formula & case & functional & remark & harmonic wavenumber [cm-1] & harmonic wavenumber with D in place of H [cm-1] \\
\hline
(101)-oriented alpha-cristobalite SiO2 with 4.9 Q3 Si-OH surface sites per nm² & band of the torsion of OH bonded to Si (one mode per cell) at the reacting site after the step O-H* + Hf(OEt)4 → O-Hf(OEt)3* + EtOH, in-plane cell area of 1.6 nm² & r²SCAN+rVV10 & such values missed their lab check in r2SCAN+rVV10; the product may have lower forms & 865 & 621 \\